compound & space group & theory & result \\
\hline
LiAgBr$_2$ & #115 & a fit to the RPA's screening (on r2SCAN's bands) & reciprocal screening length 1.19 Å⁻¹ \\
Li$_3$Al$_2$ & #166 & r²SCAN & width of the transparency window above the lowest plasmon 0.00 eV; spectral width of the hyperbolic region 0.00 eV; C* value in CIELAB colour space 5; perceptual lightness L* 79; a* -4; CIE b* -3 \\
Sr(SH)$_2$ & #166 & r²SCAN & volume per atom 22.1 A^3/atom \\
Ba$_{15}$Be$_4$O$_{12}$Te$_7$ & #164 & r²SCAN & E$_f$ -2.56 eV per atom \\